Calculations on trigonal V₂CoNi₂Si₄ (P3m1, trigonal) with GGA-PBEsol yield a shear sound speed (polycrystalline) of 3.510 km/s and a Debye temperature Θ_D from the average sound velocity of 495.9 K.
Calculations on hexagonal MoAu₅ (P-62m, hexagonal) with GGA-PBEsol yield a shear sound speed (polycrystalline) of 1.739 km/s and a Debye temperature Θ_D from the average sound velocity of 228.4 K.
With r²SCAN, we obtain for tetragonal Li₄RuO₄ (I4/m, tetragonal) a shear sound speed (polycrystalline) of 3.144 km/s and a Debye temperature Θ_D from the average sound velocity of 483.6 K.
With SevenNet-l3i5 (machine-learned potential), we obtain for cubic RbK₂P (Pm-3m, cubic) a shear sound speed (polycrystalline) of 1.432 km/s and a Debye temperature Θ_D from the average sound velocity of 138.8 K.
Calculations on monoclinic CdSbS₂Cl (C2/m, monoclinic) with HSE12 yield a shear sound speed (polycrystalline) of 1.961 km/s and a Debye temperature Θ_D from the average sound velocity of 222.5 K.
Calculations on trigonal B₆PAs₃Sb₂ (P3m1, trigonal) with r²SCAN yield a shear sound speed (polycrystalline) of 4.729 km/s and a Debye temperature Θ_D from the average sound velocity of 629.4 K.
With PET-OMat-S (machine-learned potential), we obtain for monoclinic Cr₃FeCo₄ (P2₁/m, monoclinic) a shear sound speed (polycrystalline) of 3.777 km/s and a Debye temperature Θ_D from the average sound velocity of 567.3 K.
With SevenNet-0 (machine-learned potential), we obtain for orthorhombic CaCoNiSi₂ (Imma, orthorhombic) a shear sound speed (polycrystalline) of 3.010 km/s and a Debye temperature Θ_D from the average sound velocity of 405.7 K.
Calculations on Y2PdMn3Sn4 (P-4m2) with r²SCAN yield a shear sound speed (polycrystalline) of 1.656 km/s and a Debye temperature Θ_D from the average sound velocity of 196.8 K.
Calculations on Al3Se2S (C2/m) (C2/m order) with PET-MAD-S 1.6 (machine-learned potential) yield a shear sound speed (polycrystalline) of 3.017 km/s and a Debye temperature Θ_D from the average sound velocity of 376.4 K.
Calculations on LiTcO4 (Cmcm) with GGA-PBEsol yield a shear sound speed (polycrystalline) of 2.338 km/s and a Debye temperature Θ_D from the average sound velocity of 326.4 K.
Calculations on tetragonal UAgP₂ (I4/mmm, tetragonal) with GGA-PBEsol yield a shear sound speed (polycrystalline) of 2.434 km/s and a Debye temperature Θ_D from the average sound velocity of 312.5 K.
With GGA-PBEsol, we obtain for rhombohedral Mn₂Cr₃GaS₈ (R-3m, rhombohedral) (remark: not the ground state) a shear sound speed (polycrystalline) of 2.896 km/s and a Debye temperature Θ_D from the average sound velocity of 370.2 K.
Calculations on monoclinic Mg₂TaN₃ (C2/m, monoclinic) with GGA-PBEsol yield a shear sound speed (polycrystalline) of 4.431 km/s and a Debye temperature Θ_D from the average sound velocity of 668.9 K.
Calculations on Ni2MnFe (Pmm2) with MACE-MPA-0 (machine-learned potential) yield a shear sound speed (polycrystalline) of 3.361 km/s and a Debye temperature Θ_D from the average sound velocity of 490.5 K.
With r²SCAN, we obtain for trigonal AgCo₄Ni₃ (P3m1, trigonal) a shear sound speed (polycrystalline) of 2.811 km/s and a Debye temperature Θ_D from the average sound velocity of 415.4 K.
Calculations on rhombohedral CdIn₂SiO₆ (R3, rhombohedral) (R3 ordering, 62% unlike pairs) with SevenNet-0 (machine-learned potential) yield a shear sound speed (polycrystalline) of 3.155 km/s and a Debye temperature Θ_D from the average sound velocity of 463.6 K.
Calculations on orthorhombic RhNiCu₂Al₄ (Imm2, orthorhombic) with SevenNet-l3i5 (machine-learned potential) (remark: doubtful: it relaxed to a cell whose proportions differ from the given one's by over 8%) yield a shear sound speed (polycrystalline) of 2.269 km/s and a Debye temperature Θ_D from the average sound velocity of 323.9 K.
With optB88-vdW, we obtain for orthorhombic CaZn₂O₃ (Immm, orthorhombic) a shear sound speed (polycrystalline) of 3.173 km/s and a Debye temperature Θ_D from the average sound velocity of 465.5 K.
Calculations on tetragonal Sc₄IrCu₃ (I4/mmm, tetragonal) (I4/mmm ordering, 50% unlike pairs) with PET-MAD-S 1.6 (machine-learned potential) yield a shear sound speed (polycrystalline) of 2.578 km/s and a Debye temperature Θ_D from the average sound velocity of 333.5 K.
With GGA-PBEsol, we obtain for tetragonal TiTaNiAl₅ (P4/mmm, tetragonal) a shear sound speed (polycrystalline) of 3.622 km/s and a Debye temperature Θ_D from the average sound velocity of 485.8 K.
Calculations on rhombohedral TaIr₃ (R-3m, rhombohedral) with GGA-PBEsol yield a shear sound speed (polycrystalline) of 3.160 km/s and a Debye temperature Θ_D from the average sound velocity of 426.9 K.
Calculations on orthorhombic HfTaNbWSi₂ (Ama2, orthorhombic) with PET-MAD-S 1.6 (machine-learned potential) yield a shear sound speed (polycrystalline) of 2.940 km/s and a Debye temperature Θ_D from the average sound velocity of 385.1 K.
With GGA-PBEsol, we obtain for hexagonal YCo₂Mg₃ (P6/mmm, hexagonal) a shear sound speed (polycrystalline) of 2.902 km/s and a Debye temperature Θ_D from the average sound velocity of 367.6 K.